Computed values

crystal  symmetry  system  method  remark  result
CrMnAl2  -  (110) film, about 10 Å thick, with In for the outermost Al  r²SCAN  doubtful  density of electronic states g(E) within roughly 0.2 eV on either side of the Fermi level 0.410 states/eV per atom; spin polarization near E_F 24.90 %; largest on-site spin moment 2.515 μ_B
ScO  P6₃/mmc, no. 194  chlorine on the oxygen site (Cl_O), 1 in 18  r²SCAN  -  substitution energy E_sub 5.47 eV
Pd7Cu5  C2/m  (100) surface, 7.2 Å film  HSE  -  calculated band gap E_g 0.00 eV
Ba₈Sr₆Ir  R3̄, no. 148  potassium on the barium site (K_Ba) (12-fold site), 1 in 16  HSE  -  density of electronic states g(E) within roughly 0.4 eV on either side of the Fermi level 1.012 states/eV per atom